Calculated properties

LDA predicts that Hf1 S6 Sn1 Zr1 (space group Cm) (remark: doubtful: it includes the strain energy of another functional's geometry) has a Hf2SnS6–Zr2SnS6 mixing energy (C2/m endmembers as reference) of 0.232 meV per atom.